Simulation summary

HSE gives KRbCdSnCl$_6$ [R3] (remark: doubtful: the cell and its end members may not have kept one structure) an alloy formation enthalpy from the R$\bar{3}$ parent compounds Rb$_2$CdSnCl$_6$ and K$_2$CdSnCl$_6$ of 0.865 meV/atom.